DFT results

compound	symmetry	functional	result
monoclinic Ga<sub>2</sub>Pt<sub>2</sub>Ti<sub>3</sub>	C2/m, no. 12	DFT (r2SCAN)	Ti 3d PDOS at E<sub>F</sub> (states/eV/Ti atom) 0.62; Pt 5d PDOS at E<sub>F</sub> (states/eV/Pt atom) 0.19; Ga 4s PDOS at E<sub>F</sub> (states/eV/Ga atom) 0.007; Ga 4p PDOS at E<sub>F</sub> (states/eV/Ga atom) 0.16
C12H2AgCl2N4	P2/c	r2SCAN+rVV10	Ag 4d PDOS at E<sub>F</sub> (states/eV/Ag atom) 0.10; C 2p PDOS at E<sub>F</sub> (states/eV/C atom) 0.096; N 2p PDOS at E<sub>F</sub> (states/eV/N atom) 0.15; H 1s PDOS at E<sub>F</sub> (states/eV/H atom) 0.00; Cl 3p PDOS at E<sub>F</sub> (states/eV/Cl atom) 0.023
rhombohedral GaCu<sub>2</sub>OsSc<sub>4</sub>	R-3m, no. 166	DFT (r2SCAN)	Sc 3d PDOS at E<sub>F</sub> (states/eV/Sc atom) 0.63; Os 5d PDOS at E<sub>F</sub> (states/eV/Os atom) 0.25; Cu 3d PDOS at E<sub>F</sub> (states/eV/Cu atom) 0.14; Ga 4s PDOS at E<sub>F</sub> (states/eV/Ga atom) 0.019; Ga 4p PDOS at E<sub>F</sub> (states/eV/Ga atom) 0.28
triclinic Ni<sub>13</sub>As<sub>2</sub>	P-1, no. 2	DFT (r2SCAN)	Ni 3d PDOS at E<sub>F</sub> (states/eV/Ni atom) 1.17; As 4s PDOS at E<sub>F</sub> (states/eV/As atom) 0.080; As 4p PDOS at E<sub>F</sub> (states/eV/As atom) 0.27